V2Mn3Ga (Cmmm) by DFT-r2SCAN => magnetization M 0.7 μB/atom